Calculated properties

When Na₇Co₃Al₄O₁₄ in C2/m is calculated with r²SCAN+rVV10, the V/N is 9.2 Å3/atom.
When Ca2GaAlSi2 in P3m1 is calculated with anisotropic Eliashberg theory in PBEsol, the superconducting transition temperature from anisotropic Eliashberg theory is 8.3 K.
We ran r²SCAN+rVV10 on Tl2SnF6 in P-3m1 and found that its formation energy from the elements is -2.49 eV/atom.
Experiment gives GaS (P63/mmc) a refractive index of 2.715 (at 633 nm). We ran an independent-particle absorption spectrum (r²SCAN+rVV10, shifted to HSE06's gap) on GaS in C2/m (gap: HSE06, wavelength: 589, thickness: 500) and found that its calculated energy of the absorption threshold above the fundamental gap is 0.32 eV, its spread of the absorption onset energy E_onset between polarisations is 1.01 eV, its α at λ = 589 nm is 0.00 per μm, its theoretical maximum solar cell efficiency for a film 500 nm thick is 3.7 %, its 589 nm refractive index is 2.58 and its birefringence (λ = 589 nm) is 0.267.
We ran GGA-PBEsol on LiTiPd2 in Fm-3m and found that its formation energy from the elements is -0.51 eV/atom.
We ran r2SCAN meta-GGA on ThReB4 in Cmmm and found that its bulk resistivity at room temperature is 22.9 micro-ohm cm.
When LiBiF₆ in R3̄ is calculated with r2SCAN meta-GGA, the formation energy from the elements is -2.34 eV/atom.
When NaAgTa₂O₆ in R3 (gap: HSE06, wavelength: 1310, thickness: 500) is calculated with r²SCAN with independent particles and HSE06's gap, at long wavelengths, the static refractive index in the independent-particle approximation is 2.17 and the zero-frequency birefringence at the independent-particle level is 0.012.